Task: estimate the DFT-LDA result for InAlO$_{3}$ (space group No. 161) (+0.75% uniaxial strain along [1-100]).
Answer: average electron effective mass 0.29 m₀

Q: What does GGA-PBEsol give for monoclinic lithium carbonate (-2.25% biaxial strain in the (100) plane)?
A: The average electron effective mass is 1.76 m₀.

Task: estimate the DFT-LDA result for YTaO4 (space group I-4m2) (remark: doubtful).
Answer: average electron effective mass 0.47 m₀

Q: What does GGA-PBE give for Ga$_{4}$AlPAs$_{4}$ (space group No. 8) (+0.75% biaxial strain in the (001) plane)?
A: The average electron effective mass is 0.07 m₀.

Q: What does GGA-PBEsol give for Al$_{4}$Sb$_{3}$As (space group No. 215)?
A: The average electron effective mass is 0.17 m₀.

Q: What does WC give for ZnAl$_{2}$P$_{2}$I$_{2}$ (space group No. 1)?
A: The average electron effective mass is 0.38 m₀.

Task: estimate the GGA-PBE result for Ca2MgZn3O6 (space group R3) (-3% biaxial strain in the (0001) plane).
Answer: average electron effective mass 0.27 m₀

Task: estimate the r²SCAN result for HfSnS4 (space group Cm).
Answer: average electron effective mass 0.43 m₀

Q: What does GGA-PBE give for LaYAl$_{2}$O$_{6}$ (space group No. 155)?
A: The average electron effective mass is 1.31 m₀.

Task: estimate the r²SCAN result for ScInN$_{2}$ (space group No. 123).
Answer: average electron effective mass 0.13 m₀

Q: What does LAK give for SnSi$_{4}$C$_{5}$ (space group No. 160) (+6.75% shear strain between [1-100] and [0001])?
A: The average electron effective mass is 0.42 m₀.

Q: What does RPBE give for rock-salt lithium chloride (at 6 GPa)?
A: The average electron effective mass is 0.42 m₀.

Q: What does GGA-PBE give for MgZn$_{3}$O$_{4}$ (space group No. 156) (-0.75% biaxial strain in the (10-10) plane)?
A: The average electron effective mass is 0.20 m₀.

Q: What does r²SCAN give for HfGe2Si3N8 (space group Pm) (+1.6% biaxial strain in the (100) plane)?
A: The average electron effective mass is 0.41 m₀.

Task: estimate the GGA-PBEsol result for InGa$_{2}$PAs$_{2}$ (space group No. 44) (-2% biaxial strain in the (001) plane).
Answer: average electron effective mass 0.03 m₀

Task: estimate the r²SCAN result for an atomically thin sheet of ScSnSbS$_{4}$ (remark: doubtful: differences from other cells or methods may come from unequal k-meshes, smearings or other settings).
Answer: average electron effective mass 0.90 m₀